Computed values

When Ir on C's site in 3C-SiC [F-43m] (charge +1, no free-carrier scattering, 1e20 defects/cm³) is calculated with r2SCAN + T-matrix and Boltzmann transport (remark: this method missed its lab check on dopants that give free carriers), the lattice thermal conductivity at room temperature with defect scattering from the mass difference only is 166 W m⁻¹ K⁻¹.